1. BaCuSbSe3(010) surface (P2_1/m), 8.2 Å thick: LDA ionization energy 4.43 eV
2. Be2SnGeP4 (I-4), (100) surface, 13.2 Å film: HSE06 (remark: doubtful: the cells may differ in a second way, such as a distortion that only some of them made, so their differences needn't come from the stated change) calculated smallest direct gap 0.530 eV
3. In2GaAlTe4 (C2): HISS calculated band gap 1.13 eV
4. ZrMnP (zirconium manganese phosphide) (Pnma): r2SCAN density of states within about 0.4 eV of the Fermi level 0.411 states/eV per atom, spin polarisation near the Fermi level -7.69 %, largest spin moment on one atom 2.634 μB
5. Zn4Al intermetallic (R-3m), (0001) facet, 10.9 Å thick: r2SCAN work function 4.33 eV
6. LaBiO3 (lanthanum bismuth oxide) (Pnma), (100) facet, 6.5 Å thick: PBEsol electron affinity 2.90 eV
7. In3Ga3As4Sb2 (Pmm2), Si atom occupying a Sb lattice site (next to 4 In), 1 out of 4: MS-PBEl calculated gap between filled and empty levels 0.000 eV
8. NbSn2S6 (R-3): LDA (remark: doubtful: it includes the strain energy of another functional's geometry) energy of formation -0.66 eV/atom